According to GGA-PBEsol, Sc$_{2}$IrNi (Cmmm, No. 65) has an atomic volume of 15.7 Å3/atom.